First-principles data

rev-vdW-DF2 gives C adatom overlayer on Rh(100) (1.16 nm² cell) (remark: the surface itself rearranges; the thin slab's top layer has slid) an integral formation energy per adsorbate at 13.8 nm⁻², CH4(g)/H2(g) references of 1.41 eV and an integral formation energy per adsorbate at 17.2 nm⁻², CH4(g)/H2(g) references of 1.56 eV. r²SCAN+rVV10//rev-vdW-DF2 gives Si adatom overlayer on Ir(100) (1.19 nm² cell) (remark: lies above a mixture of thinner and denser layers in rev-vdW-DF2) an integral formation energy per adsorbate at 8.4 nm⁻², SiH4(g)/H2(g) references of -2.03 eV. optB88-vdW//rev-vdW-DF2 predicts that an adlayer of atomic P on Al/Cu-terminated θ-CuAl2(101) (1.41 nm² cell) (remark: not checked against measurements) has an integral formation energy per adsorbate at 0.7 nm⁻², PH3(g)/H2(g) references of -0.75 eV, an integral formation energy per adsorbate at 2.1 nm⁻², PH3(g)/H2(g) references of -0.91 eV and an integral formation energy per adsorbate at 4.3 nm⁻², PH3(g)/H2(g) references of -0.87 eV. r²SCAN+rVV10//rev-vdW-DF2 gives an adlayer of CH3CH(CH2)CH3 on Al-terminated D023-ZrAl3(110) (1.47 nm² cell) (remark: not checked against measurements) an integral formation energy per adsorbate at 0.7 nm⁻², CH4(g)/H2(g) references of 2.32 eV, an integral formation energy per adsorbate at 1.4 nm⁻², CH4(g)/H2(g) references of 2.34 eV, an integral formation energy per adsorbate at 2.0 nm⁻², CH4(g)/H2(g) references of 2.29 eV, an integral formation energy per adsorbate at 2.7 nm⁻², CH4(g)/H2(g) references of 2.30 eV, an integral formation energy per adsorbate at 3.4 nm⁻², CH4(g)/H2(g) references of 2.33 eV and an integral formation energy per adsorbate at 4.1 nm⁻², CH4(g)/H2(g) references of 2.33 eV.